Simulation summary

Compound, Case, Functional, Remark, "N 1s binding energy (referenced to the vacuum level of the adsorbate-free surface, calibrated to one measured line) [eV]", Binding energy offset of the nitrogen 1s photoemission peak from the substrate's own peak [eV]
amorphous Si3N4 with 4.3 NH2 and 4.3 NH per nm², "surface N atom (bonded to H and Si, and to O of the adsorbate; 0.6 Å below the adsorbate-free surface's top heavy atom) beside adsorbed atomic O, coverage 0.86 per nm²", HSE06 ΔSCF on r2SCAN+rVV10 geometries, "its lab check passed, but had no case like this; one small patch, and a learned potential made the glass; the surface is metastable, as it has a lower form; a bond of the surface opens; less sure, as electrons probably drifted into a level that the hole pulls down", 403.32, 2.25